r2SCAN+rVV10 gives the reaction Si-O + CH3OH → Si-OCH3 + H-O of one molecule with one Si-O bond in a-SiO2 (1 OH per 6 Si, Si36O75H6 supercell) (transition state of the reaction at one 1.63 Å bond chosen for a low-energy saddle point, where the Si under attack has 4 O neighbours and the leaving O has 2 Si, its other bond lying at 136° to this one) (remark: the glass is a bond-switching model) a net Bader charge of the silicon atom under attack of 3.27 e, a net Bader charge on the departing O of -1.54 e, a Bader charge of the oxygen from the molecule of -1.34 e and a Bader charge q(H) of the transferred atom of 0.66 e.